First-principles data

## a Si dangling bond (backed by three Si) with added CH3 near the interface of HfO2 on Si(001), 0.6 Å into the Si from interface 1, the upper (001) face of Si against HfO2
HSE06 results
remark: one site in one model; the site was built around H, so may be tight; a lower structure may be missing; its depth differs with its charge; not checked against measurements
binding energy (positive if bound) relative to a free CH₃ radical, charge 0 before and after: 2.04 eV
binding energy of CH₃ relative to the free radical (positive = bound), Fermi energy at the Si gap centre: 2.04 eV
binding energy relative to an isolated CH₃ radical (positive if bound), E_F at the Si conduction-band minimum: 1.76 eV